Simulation summary

* NbPd₃ on 6H-SiC (0001̄): r²SCAN specific interface energy γi 1.38 J/m^2
* single-layer BiOI supported on HfSiS: r2SCAN+rVV10 with HSE06 band edges (remark: this method failed a lab check: a barrier's change between two contacts, against spectra) hole Schottky barrier 2.065 eV
* As replacing Si at the interface between Si(001) and SiO₂, abrupt interface structure, 1.69×10¹⁴/cm²: r²SCAN (remark: includes band bending; an idealized interface; this method failed its lab check) upward shift of the SiO₂ band edges relative to silicon caused by the dopant -0.78 eV
* cubic TlCl (110) deposited on orthorhombic Mg₂PN₃ (100): r2SCAN+rVV10 with HSE06 band edges valence-band edge of the film above that of the substrate -0.94 eV, conduction-band edge of the film above that of the substrate -3.82 eV